Simulation summary

NiMnS4 (nickel manganese sulfide) (P21/c, #14) | r²SCAN (remark: the magnetic order is undecided) | net magnetic moment 0.50 μB/atom
LiBeP (P63mc) | LAK | density 2.16 g/cm³ | energy above competing phases 56 meV/atom; vs expt.: LiBeP (anti-PbFCl type, P4/nmm): density = 1.98 g/cm³
W3Ti5B4N4 (Amm2, #38) | r²SCAN | shear modulus 196 GPa | Young's modulus 483 GPa
aluminium phosphide (I-43d, #220) | r²SCAN | density 2.43 g/cm³ | energy above competing phases 248 meV/atom | cohesive energy 3.99 eV/atom; vs expt.: AlP (F-43m): density = 2.42 g/cm³; AlP (zincblende, F-43m): cohesive energy = 198 kcal/mol
MnHAsO3 (C2/m) | r²SCAN+U | computed least direct gap 2.99 eV
SmRhGe (samarium rhodium germanide) (Pnma, #62) | GGA-PBE | volume 19.7 Å³/atom
Pb2Ni2F15 (lead nickel fluoride) (P1, #1) | r²SCAN | volume 13.1 Å³/atom
U4ZrTi intermetallic (Pmmm, #47) | GGA-PBE | net magnetic moment 0.00 μB/atom
VMoCl6 (vanadium molybdenum chloride) (R-3, #148) | r²SCAN+U | computed least direct gap 1.25 eV
LaYPd6 intermetallic (Fm-3m, #225) | r²SCAN | volume 17.8 Å³/atom
NaMgAlF6 (sodium magnesium aluminum fluoride) (Pc, #7) | r²SCAN | shear modulus 49 GPa | Young's modulus 120 GPa
Rb3Mn2Cl8 (rubidium manganese chloride) (Amm2, #38) | r²SCAN+U (remark: the magnetic order is undecided) | net magnetic moment 0.69 μB/atom